Calculated properties

Calculations on the (001) surface of PaCl4 (space group I41/amd) (9.4 Å film) with DFT (r2SCAN) (remark: doubtful: the gap is so narrow that the bands may be crossed or inverted) yield a calculated energy gap of 0.1 eV.